Calculated properties

## LiInSi2O6 clinopyroxene, (001) slab, 10.1 Å film
r2SCAN+D3(BJ) results
surface formation energy: 1.6 J/m2

## TiVZn4 (P4/mmm, no. 123), (110) slab, 3.8 Å film
PBEsol results
surface formation energy: 1.6 J/m2

## Zr8C3N2 (C2/m, no. 12), (110) slab, 5.6 Å film
LDA results
remark: doubtful: it includes the strain energy of another functional's geometry
surface formation energy: 2.5 J/m2

## ZrRuRhGa (F-43m, no. 216), (110) slab, 8.8 Å film
HSE06 results
remark: doubtful: it includes the strain energy of another functional's geometry
surface formation energy: 2.3 J/m2

## ordered Ta2Ge0.5Si0.5 (P4/mcc, no. 124), (101) slab, 3.9 Å film
r2SCAN results
surface formation energy: 2.3 J/m2

## CrMo2CN2 (P-6m2, no. 187), (11-20) slab, 8.5 Å film
HSE06 results
remark: doubtful: it includes the strain energy of another functional's geometry
surface formation energy: 2.6 J/m2

## IrPTe (Pca21), (010) surface, 6.1 Å film
r2SCAN+SOC results
remark: doubtful: it includes the strain energy of another functional's geometry
surface formation energy: 0.7 J/m2

## CaPdBN (P4/nmm), (100) surface, 5.6 Å film
SCAN+rVV10 results
remark: doubtful: it includes the strain energy of another functional's geometry
surface formation energy: 1.6 J/m2

## ordered WGe0.5Si1.5 (P21/m, no. 11), (100) slab, 9.1 Å film
PBEsol results
surface formation energy: 2.5 J/m2

## Y2Ni3B6 (Cmmm, no. 65), (010) slab, 8.6 Å film
SevenNet-l3i5 (machine-learned potential) results
surface formation energy: 2.6 J/m2

## Rh2Ni3 (R-3m, no. 166), (10-11) slab, 8.9 Å film
r2SCAN results
remark: doubtful
surface formation energy: 2.4 J/m2

## SrMg4Ag2 (P42/mnm, no. 136), (001) slab, 9.1 Å film
vdW-DF-C09 results
remark: doubtful: it includes the strain energy of another functional's geometry
surface formation energy: 1.0 J/m2

## Y3Zn2Si4 (C2/m), (110) surface, 11.3 Å film
r2SCAN+D3(BJ) results
surface formation energy: 1.6 J/m2

## Co4Ni5 (I4/mmm, no. 139), (001) slab, 6.9 Å film
PBEsol results
surface formation energy: 2.8 J/m2

## BaPdAgZn (R3m, no. 160), (11-20) slab, 11.2 Å film
OFR2 results
remark: doubtful: it includes the strain energy of another functional's geometry
surface formation energy: 0.8 J/m2

## CaAg3Ga3 (P21/m, no. 11), (010) slab, 8.7 Å film
HSE06 results
remark: doubtful: it includes the strain energy of another functional's geometry
surface formation energy: 0.7 J/m2

## NbIr8 (I4/mmm), (110) surface, 5.8 Å film
r2SCAN+SOC results
remark: doubtful: it includes the strain energy of another functional's geometry
surface formation energy: 2.9 J/m2

## VPt2Pd6 (Fmmm, no. 69), (100) slab, 5.8 Å film
MS-PBEl results
remark: doubtful: it includes the strain energy of another functional's geometry
surface formation energy: 1.9 J/m2

## NpRu2Si2 (I4/mmm, no. 139), (100) slab, 6.2 Å film
SevenNet-0 (machine-learned potential) results
surface formation energy: 1.6 J/m2

## AgZn2GaO4 (I-42m), (100) surface, 4.8 Å film
r2SCAN results
surface formation energy: 1.3 J/m2

## ordered InP0.5As0.5 (Cm, no. 8), (010) slab, 8.5 Å film
HSE12 results
remark: doubtful: it includes the strain energy of another functional's geometry
surface formation energy: 0.6 J/m2

## FeSi-type PdAl, (110) slab, 6.9 Å film
MACE-MPA-0 (machine-learned potential) results
surface formation energy: 1.6 J/m2

## Cu2In (Cmcm), (001) surface, 4.3 Å film
MACE-MPA-0 (machine-learned potential) results
surface formation energy: 0.7 J/m2

## YScAsTe (R3m), (11-20) surface, 10.0 Å film
HSEsol results
remark: doubtful: it includes the strain energy of another functional's geometry
surface formation energy: 1.1 J/m2

## Sc5HfZn6 (Cmmm), (010) surface, 7.0 Å film
PET-OMat-S (machine-learned potential) results
surface formation energy: 1.2 J/m2

## MgTi4N5 (Immm, no. 71), (001) slab, 7.5 Å film
r2SCAN results
surface formation energy: 3.2 J/m2

## MnFe2Co (Pmm2, no. 25), (110) slab, 10.2 Å film
HSE06 results
remark: doubtful: it includes the strain energy of another functional's geometry
surface formation energy: 1.9 J/m2

## AgCd2AlSe4 (I-42m, no. 121), (100) slab, 15.0 Å film
HSE06 results
surface formation energy: 0.5 J/m2

## Mg2CdSe2Te (Cmc21, no. 36), (100) slab, 6.5 Å film
HSE06 results
surface formation energy: 0.4 J/m2

## Mg2PbF6 (P-31m, no. 162), (10-11) slab, 10.3 Å film
SevenNet-0+D3(BJ) (machine-learned potential) results
surface formation energy: 0.6 J/m2

## ordered MnCoSi0.5Ge0.5 (P-6m2, no. 187), (11-20) slab, 4.0 Å film
LDA results
remark: doubtful: it includes the strain energy of another functional's geometry
surface formation energy: 2.5 J/m2

## CaPt6B2 (P6/mmm, no. 191), (10-11) slab, 7.2 Å film
r2SCAN results
surface formation energy: 1.8 J/m2